- Sr$_{3}$AsCl$_{3}$ in Pm$\bar{3}$m, No. 221, temperature: 300, doping: 20: DFT-r2SCAN complexity factor with 10²⁰ electrons per cm³ at 300 K 3.8, ratio of the best axis's peak power factor with electrons at 300 K to the worst axis's at that doping 1.0, complexity factor with 10²⁰ holes per cm³ at 300 K 1.7, ratio of the best axis's peak power factor with holes at 300 K to the worst axis's at that doping 1.0
- RbCd$_{4}$As$_{3}$ in P4/mmm, No. 123, temperature: 300, doping: 20: DFT-r2SCAN complexity factor with 10²⁰ electrons per cm³ at 300 K 4.4, ratio of the best axis's peak power factor with electrons at 300 K to the worst axis's at that doping 4.8, complexity factor with 10²⁰ holes per cm³ at 300 K 0.8, ratio of the best axis's peak power factor with holes at 300 K to the worst axis's at that doping 152.9